Task: estimate the HSE06 hybrid DFT result for the (100) surface plane of K$_{2}$TlPO$_{4}$ (space group Imm2) (5.7 Å film).
Answer: surface energy γ 0.27 J m-2

Task: estimate the HSEsol result for the (101) surface plane of Y$_{5}$PdIn$_{4}$ (space group P4/mmm) (6.9 Å film) (remark: doubtful: it includes the strain energy of another functional's geometry).
Answer: surface energy γ 1.23 J m-2

Task: estimate the DFT (PBEsol) result for the (111) surface plane of Ra$_{2}$Sn (space group Fm$\bar{3}$m) (9.8 Å film).
Answer: surface energy γ 0.30 J m-2

Q: What does GAM give for the (10$\bar{1}$0) surface plane of FeCo$_{3}$Ni$_{8}$ (space group P$\bar{3}$1m) (11.0 Å film) (remark: doubtful: it includes the strain energy of another functional's geometry)?
A: The surface energy γ is 2.54 J m-2.

Q: What does optPBE-vdW give for the (11$\bar{2}$0) surface plane of Hf$_{4}$SnC$_{2}$Se (space group P$\bar{6}$m2) (8.4 Å film) (remark: doubtful: it includes the strain energy of another functional's geometry)?
A: The surface energy γ is 2.10 J m-2.

Task: estimate the DFT (PBEsol) result for the (010) surface plane of MnSbS$_{2}$Cl (space group Pnma) (7.5 Å film) (remark: not the ground state).
Answer: surface energy γ 0.36 J m-2

Task: estimate the SG4 result for the (101) surface plane of ScMo$_{2}$Al$_{4}$ (space group I4/mmm) (4.1 Å film) (remark: doubtful: it includes the strain energy of another functional's geometry).
Answer: surface energy γ 1.92 J m-2

Task: estimate the MACE-MPA-0 (machine-learned potential) result for the (001) surface plane of PbAl$_{2}$TiO$_{6}$ (space group C2/c) (11.1 Å film).
Answer: surface energy γ 0.77 J m-2

Q: What does r2SCAN meta-GGA give for the (11$\bar{2}$0) surface plane of Co$_{5}$Cu$_{2}$ (space group R$\bar{3}$m) (4.9 Å film)?
A: The surface energy γ is 2.36 J m-2.

Q: What does r2SCAN+SOC give for the (100) surface plane of Pt$_{7}$Sn$_{3}$ (space group C2/m) (15.2 Å film)?
A: The surface energy γ is 0.95 J m-2.

Task: estimate the MACE-MPA-0 (machine-learned potential) result for the (010) surface plane of Sc$_{3}$Co$_{2}$Si$_{4}$ (space group C2/m) (7.8 Å film).
Answer: surface energy γ 1.84 J m-2

Task: estimate the r2SCAN+SOC result for the (110) surface of BaCaZn (space group C2/m) (8.5 Å film) (remark: doubtful: it includes the strain energy of another functional's geometry).
Answer: surface energy γ 0.45 J m-2

Task: estimate the DFT-LDA result for the (110) surface of Zr3Au (space group P4/mmm) (11.3 Å film) (remark: doubtful: it includes the strain energy of another functional's geometry).
Answer: surface energy γ 1.85 J m-2

Q: What does r2SCAN meta-GGA give for the (101) surface plane of Ca$_{4}$InSb (space group P4/mmm) (4.3 Å film)?
A: The surface energy γ is 0.48 J m-2.

Q: What does DFT (PBEsol) give for the (001) surface of Ca2Ni (space group Cmcm) (11.9 Å film)?
A: The surface energy γ is 0.74 J m-2.

Task: estimate the r2SCAN+D4 result for the (010) surface of AgBi2O3F (space group P21/m) (8.9 Å film).
Answer: surface energy γ 0.54 J m-2

Task: estimate the r2SCAN meta-GGA result for the (110) surface of Rb2Pt3S4 (space group Fmmm) (11.0 Å film).
Answer: surface energy γ 0.93 J m-2

Task: estimate the HSE12 result for the (10$\bar{1}$1) surface plane of RhPt$_{2}$Ga$_{2}$ (space group P$\bar{3}$m1) (8.8 Å film) (remark: doubtful: it includes the strain energy of another functional's geometry).
Answer: surface energy γ 1.60 J m-2

Task: estimate the DFT (PBEsol) result for the (100) surface of BiSb3Se6 (space group P21/m) (11.4 Å film).
Answer: surface energy γ 0.25 J m-2

Q: What does HSE06 hybrid DFT give for the (100) surface plane of W$_{3}$CrB$_{4}$ (space group Imm2) (7.7 Å film) (remark: doubtful: it includes the strain energy of another functional's geometry)?
A: The surface energy γ is 4.02 J m-2.

Q: What does PET-MAD-S 1.6 (machine-learned potential) give for the (110) surface of CuAlGe (space group F-43m) (6.1 Å film)?
A: The surface energy γ is 1.08 J m-2.

Q: What does mBEEF give for the (100) surface plane of SrMgPdSi$_{2}$ (space group I$\bar{4}$m2) (6.3 Å film) (remark: doubtful: it includes the strain energy of another functional's geometry)?
A: The surface energy γ is 1.10 J m-2.

Q: What does r2SCAN+SOC give for the (11$\bar{2}$0) surface plane of CaScCu$_{2}$Ge$_{2}$ (space group P$\bar{3}$m1) (6.3 Å film) (remark: doubtful: it includes the strain energy of another functional's geometry)?
A: The surface energy γ is 1.44 J m-2.

Task: estimate the r2SCAN meta-GGA result for the (001) surface plane of CrB-type MnB (8.8 Å film).
Answer: surface energy γ 2.87 J m-2